## a-SiO₂ (4.1 OH/nm²), reaction [C2H3O2]* + RuCp2 → C5H5* + [C2H3O2]Ru(C5H5) (RuCp2 = bis(cyclopentadienyl)ruthenium) at a full inhibitor layer of acetic acid (bound by AcOH + OH* → C2H3O2* + H2O; 3.4 per nm²), supercell area of 1.45 nm²
HSE06-D3(BJ)//r²SCAN+rVV10 results
remark: not checked against measurements; from a constrained structure, not a true saddle; one patch of a glass that a learned potential made; the slab has a lower form
transition-state energy (relative to the separated reactants): 3.49 eV
activation barrier (from the adsorbed state): 4.19 eV

## clean (0001) facet of Ru, reaction Ru(dmbd)(CO)3 → C9H9O3Ru* + H* (by C-H scission; Ru(dmbd)(CO)3 = tricarbonyl(2,3-dimethylbutadiene)ruthenium) at a full inhibitor layer of acetylacetone (enol) (bound by Hacac → C5H7O2* + ½ H2; 2.5 per nm²), supercell area of 1.57 nm²
rev-vdW-DF2//r²SCAN+rVV10 results
remark: not checked against measurements; an unconfirmed saddle; its electronic state is in doubt
transition-state energy (relative to the separated reactants): 1.17 eV
activation barrier (from the adsorbed state): 1.83 eV
shift of the transition-state energy by the inhibitor (inhibited less uninhibited surface, each at its best site): 4.35 eV

## NH₂/NH-terminated amorphous Si₃N₄ (4.3 NH₂/nm², 4.3 NH/nm²), reaction N-H* + TiBr4 → N-TiBr3* + HBr, supercell area of 1.16 nm²
rev-vdW-DF2//r²SCAN+rVV10 results
remark: r2SCAN+rVV10 missed its lab check on barriers; its edge-sharing tetrahedra may be unusually reactive; one patch of a glass that a learned potential made; the saddle may be that of another motion; the slab has a lower form
transition-state energy (relative to the separated reactants): -0.44 eV